1. CoSi (P2₁3), substitutional Ag on the Si site: r2SCAN (remark: not checked against measurements; it's magnetic in only some functionals) relative formation energy of Ag (most stable site = 0) under extreme Co-rich conditions, at which a native defect forms at no energy cost 0.00 eV, relative formation energy of Ag (most stable site = 0) under extreme Si-rich conditions, at which a native defect forms at no energy cost 1.75 eV, relative formation energy of Ag (most stable site = 0) at chemical potentials midway between the two limits 0.08 eV